## ordered In0.5Ga0.5P0.5As0.5 (P-4m2), Mg_Ga, 1 in every 8, with +1.5% equibiaxial strain parallel to (001) in the ordered crystal's frame
PET-OMAD-S (machine-learned potential) results
substitution energy: 0.12 eV